AgSO4 (I-4), (100) surface, 8.8 Å film
functional: LDA
density of states within about 0.2 eV of the Fermi level: 0.609 states/eV per atom

hexagonal LaCu2Ga3 (P6/mmm, #191), neutral native Cu interstitial (Cu(i)), relative to the pure elements, supercell of 36 atoms
functional: HSE06
remark: doubtful: it includes the strain energy of another functional's geometry
defect formation energy: 2.24 eV

Ti2Pt2Co3Cu (Pm)
functional: EAM (force field)
bulk modulus: 168 GPa

orthorhombic Ru4Al3Ge3 (Cmmm, #65)
functional: PBEsol
energy of formation: -0.43 eV per atom

monoclinic CoCu3 (010) (C2/m, #12), 6.1 Å slab
functional: HISS
remark: doubtful: it includes the strain energy of another functional's geometry
surface energy: 1.09 J/m²

orthorhombic ScPtGaAl (Cmc21, #36)
functional: PBEsol
volume: 16.8 Å³ per atom

tetragonal Ba2CrO3F (P4/nmm, #129)
functional: HSE06
net moment: 0.43 μB per atom

rhombohedral KNa2LaCl6 (R3, #146), neutral La antisite on the Na site (La(Na)) (site 2 of 2), 30-atom host supercell
functional: r²SCAN
calculated widest gap near the Fermi level: 4.267 eV
calculated gap between filled and empty levels: 0.000 eV

tetragonal Ca5Mg (P4/mmm, #123), neutral vacant Mg site (Va(Mg)), 24-atom host supercell
functional: r²SCAN
mean outward shift of the defect site's first shell of neighbours: -0.039 Å
largest shift of a host atom: 0.066 Å

TiPd8 (I4/mmm), (001) surface, 7.7 Å film
functional: HSE06
work function: 4.78 eV

triclinic Cd6ZnSe3Te4 (P1, #1), neutral Se antisite on the Te site (Se(Te)) (site 2 of 4), relative to the pure elements, supercell of 28 atoms
functional: optB88-vdW
remark: doubtful: it includes the strain energy of another functional's geometry
defect formation energy: -0.52 eV

triclinic ordered Cu2SiTe0.5Se2.5 (P1, #1)
functional: LDA
remark: doubtful: it includes the strain energy of another functional's geometry
energy of formation: -0.10 eV per atom

tetragonal V3B2 (101) (P4/mbm, #127), 7.9 Å slab
functional: PBEsol
density of states within about 0.2 eV of the Fermi level: 0.636 states/eV per atom

Ti6RuFe (I4/mmm)
functional: PBEsol
bulk modulus: 151 GPa

tetragonal ZnTe (100) (P42/mnm, #136), 11.1 Å slab
functional: LDA
ionization potential: 5.52 eV
lab value: ZnTe (cubic): ionisation energy 5.76 eV (298 K, photoelectric threshold)

tetragonal Ca2Pd9Bi (P4/mmm, #123), neutral vacant Ca site (Va(Ca)), 24-atom host supercell
functional: r²SCAN
mean outward shift of the defect site's first shell of neighbours: -0.096 Å
largest shift of a host atom: 0.218 Å